Computed values

* ZnSiN2 [P3m1]: PBEsol+D3(BJ) computed band gap 0.68 eV
* AgP$_2$VSe$_6$ [C2, monoclinic], 2D sheet, number of layers: 1: PBE (remark: doubtful: the gap is so narrow that the bands may be crossed or inverted) computed band gap 0.02 eV
* Pb$_3$HgSeTe$_3$ [Amm2, orthorhombic], (010) slab, 18.2 Å thick layer: PBEsol mean distance to the nearest neighbour 2.867 Å, distance between the film's outermost nuclei 17.50 Å, shortest distance between two atoms 2.778 Å
* cementite (Fe$_3$C), (100) slab, 12.5 Å thick layer: PBE surface energy 2.98 J/m²
* Au, (111) slab, 9.5 Å thick layer: PBE density of states within about 0.2 eV of the Fermi level 0.305 states/eV per atom
* niobium tungsten carbide NbWC [P3m1, trigonal]: PBEsol density of states within about 0.2 eV of the Fermi level 0.357 states/eV per atom, mean Fermi velocity 6.349 10⁵ m/s, shear modulus (Hill average) 159.8 GPa, Young's modulus (Hill average) 403.3 GPa, elastic constant C11 518.6 GPa, elastic constant C12 137.1 GPa
* KICl$_2$ [P2$_1$/c, monoclinic], neutral vacant iodine site (VI) (2-fold site), cell size N$_{atoms}$ = 32: B3LYP computed widest gap near the Fermi level 2.196 eV, computed gap between filled and empty levels 1.375 eV, net spin moment of the cell 1 μB, largest spin moment on one atom 0.347 μB
* α-Ta$_2$C [P$\bar{3}$m1, trigonal], (10$\bar{1}$0) slab, 13.5 Å thick layer: PBEsol density of states within about 0.2 eV of the Fermi level 0.656 states/eV per atom
* cobalt nickel silicide CoNiSi$_4$ [R$\bar{3}$m, rhombohedral], (10$\bar{1}$0) slab, 6.5 Å thick layer: LDA computed band gap 0.00 eV
* 1T-FeCl$_2$, 2D sheet, 3 monolayers: LDA (VWN) density of states within about 0.2 eV of the Fermi level 0.829 states/eV per atom, spin polarisation near the Fermi level -100 %, largest spin moment on one atom 3.493 μB
* RhCo [R-3m], (11-20) surface, 5.3 Å film: AM05 magnetic moment 1.43 μB per atom
* β-GaS [P63/mmc], sheet, 1 layer: vdW-DF2 electron affinity 4.77 eV
* lautite (CuAsS) [Pnma], (010) surface, 5.7 Å film: r2SCAN electron affinity 4.00 eV
* SnGe3Si2N8 [Pm], neutral Si vacancy (site 1 of 2), 28-atom cell: AM05 (remark: doubtful: the moment doesn't fit the electron count, so bands are partly filled on this k-mesh) net spin moment of the cell 2.416 μB, largest spin moment on one atom 0.580 μB
* zirconium titanium palladium silicide ZrTi$_2$PdSi$_4$ [Pm, monoclinic], cobalt replacing palladium (CoPd), substituted fraction x = 1/4: r2SCAN density of states within about 0.4 eV of the Fermi level 0.556 states/eV per atom
* Ba$_4$Y$_2$ScInSe$_{10}$ [Cm, monoclinic]: r2SCAN electron effective mass 0.54 electron masses